DFT results

According to r2SCAN, Au5Zr (space group C2/m) has a dip position in the reflection spectrum of 540 nm and a reflectance at the dip of 44 %.

At the r2SCAN level, AlLaNi4 (space group P-6m2) shows a dip position in the reflection spectrum of 400 nm and a reflectance at the dip of 47 %.